| Formula | Symmetry | Functional | Im ε$_{inter}$ at ħω = 0.5 eV | Im ε$_{inter}$ at ħω = 0.75 eV | Im ε$_{inter}$ at ħω = 1 eV | Im ε$_{inter}$ at ħω = 1.25 eV | Im ε$_{inter}$ at ħω = 1.5 eV | Im ε$_{inter}$ at ħω = 2 eV |
|---|---|---|---|---|---|---|---|---|
| A15 Mo$_3$Pt | Pm$\bar{3}$n, no. 223 | r²SCAN | 176 | 87 | 59 | 50 | 44 | 44 |